TiO2 (space group P3121), +1% uniaxial strain along [0001], other dimensions held | GFN1-xTB (tight binding) | m$_{h}$* (harmonic average over directions) 2.638 mₑ | E(ε) − E(0) 0.470 meV per atom | uniaxial normal stress (compression negative) 0.887 GPa [expt.: unstrained TiO2 (anatase, I41/amd): hole mass = 0.8 m_e]
Sn2S3Se (space group Cm), -1.2% biaxial strain in the (100) plane | PBE+D3(BJ) | m$_{h}$* (harmonic average over directions) 0.739 mₑ | E(ε) − E(0) 3.059 meV per atom | average in-plane normal stress (+ tensile, − compressive) -1.753 GPa
SbSBr (space group Pnma, No. 62), on the lattice of SbSI | r2SCAN+rVV10 | m$_{h}$* (harmonic average over directions) 1.046 mₑ
ordered Si$_{0.625}$Ge$_{0.375}$ (space group P-43m, No. 215), +2.4% biaxial strain in the (111) plane | GGA-PBE | m$_{h}$* (harmonic average over directions) 0.151 mₑ | E(ε) − E(0) 14.01 meV per atom | average in-plane normal stress (+ tensile, − compressive) 4.143 GPa
cubic BaTiO$_{3}$ (space group Pm-3m, No. 221), +2% uniaxial strain along [111] | GGA-PBEsol (remark: doubtful) | m$_{h}$* (harmonic average over directions) 1.143 mₑ
ordered ScGa$_{0.5}$Al$_{0.5}$O$_{3}$ (space group P-6m2, No. 187) | GGA-PBEsol | m$_{h}$* (harmonic average over directions) 1.097 mₑ
K$_{2}$AuAs (space group Cmcm, No. 63), +1% biaxial strain in the (001) plane | GGA-PBEsol (remark: doubtful) | m$_{h}$* (harmonic average over directions) 1.416 mₑ
NaNbO$_{3}$ (space group Amm2, No. 38), -3% uniaxial strain along [010], other dimensions held | WC (remark: doubtful) | m$_{h}$* (harmonic average over directions) 1.563 mₑ
InGa$_{5}$Te$_{6}$, 2D form, -1.2% biaxial strain in its plane | LDA | m$_{h}$* (harmonic average over directions) 0.364 mₑ
Bi$_{2}$Te$_{2}$Se, 2D form, -0.75% biaxial strain in its plane | PBE+D3 | m$_{h}$* (harmonic average over directions) 0.317 mₑ | E(ε) − E(0) 0.916 meV per atom | average in-plane stress σ$_{2D}$ (+ tensile, − compressive) -0.616 N/m
Ag$_{2}$GeS$_{3}$ (space group Cmc2$_{1}$, No. 36) | LDA | m$_{h}$* (harmonic average over directions) 0.903 mₑ
Mg$_{2}$ZnO$_{3}$ (space group P-3m1, No. 164) | revPBE+D3(BJ) | m$_{h}$* (harmonic average over directions) 1.093 mₑ